crystal, symmetry, method, remark, incompressibility [GPa], experimental value
Au2AgZn, P4/mmm, PET-MAD-S 1.6 (machine-learned potential), -, 106, -
La3Pt3P2, Cmcm, PET-OMAD-S (machine-learned potential), -, 83, -
B4AlSbP2As2, Imm2, PET-MAD-S 1.6 (machine-learned potential), -, 122, -
Si3GeC4, Amm2, DFT (PBEsol), -, 197, -
Ti3Nb2, I4/mmm, DFT (PBEsol), -, 137, "Ti0.6Nb0.4 (alloy, β (bcc), Im-3m): bulk modulus 126.6 GPa (single crystal, from single-crystal elastic constants)"
FeZrH, Pmma, r2SCAN meta-GGA, "doubtful: the cells may be in different spin or electronic states, so their differences needn't come from the stated change", 126, -
AlFe2Hf, P4/mmm, DFT (PBEsol), -, 183, -
Na5AuBr4, C2/m, PET-MAD-S 1.6 (machine-learned potential), -, 21, -
CoLaPoO6, P312, DFT (PBEsol), -, 140, -
Mg3CdS3Se, Pmmm, MACE-MPA-0 (machine-learned potential), -, 71, -
Sc2SbSe, Pnma, PET-OMat-S (machine-learned potential), -, 70, -
HfZrIr4, F-43m, HSE06 hybrid DFT, -, 278, -